Calculated properties

formula  space group  theory  remark  formation energy [eV/atom]  measured
orthorhombic ZrNbTa$_{2}$SiGe  Imm2  r2SCAN  -  -0.58  -
La3CeCu2O8  Amm2  MS-B86bl  doubtful: it includes the strain energy of another functional's geometry  -2.61  -
monoclinic La$_{4}$CuO$_{7}$  C2/m  MACE-MPA-0 (machine-learned potential)  -  -3.14  -
orthorhombic Mo$_{5}$WGe$_{6}$Si$_{6}$  Amm2  PET-OMAD-S (machine-learned potential)  -  -0.37  -
orthorhombic Pd$_{5}$Ni$_{4}$  Immm  MACE-MPA-0 (machine-learned potential)  -  0.03  -
InSb-IV  Cmcm  PBEsol  -  -0.02  InSb (cubic, F-43m): formation enthalpy = -30.5 kJ/mol (298 K)
tetragonal TiTa$_{4}$C$_{4}$  I4/m  PET-OMat-S (machine-learned potential)  -  -0.73  -
tetragonal silver tetrabromomercurate(II)  I$\bar{4}$  r2SCAN  -  -0.58  -
rhombohedral YAgSSe  R$\bar{3}$m  PBEsol  -  -1.27  -
monoclinic W$_{3}$MoGe$_{2}$Si$_{6}$  C2/m  HSE06  -  -0.29  -
tetragonal AlB$_{2}$N$_{2}$P  I$\bar{4}$m2  optB88-vdW  -  -0.75  -
tetragonal Mn$_{2}$AgAl$_{3}$  P4/mmm  r2SCAN  -  -0.23  -
monoclinic PtSbAs  P2$_{1}$/c  PET-OMAD-S (machine-learned potential)  -  -0.46  -
CoRu5Ni6Cu3  P31m  PET-OMat-S (machine-learned potential)  -  0.08  -
orthorhombic Ca$_{4}$AuSnN$_{2}$  Amm2  optB88-vdW  doubtful: it includes the strain energy of another functional's geometry  -0.92  -
monoclinic Cd$_{2}$Hg$_{2}$ZnSe$_{5}$  Cm  PBEsol+D3  doubtful: it includes the strain energy of another functional's geometry  -0.38  -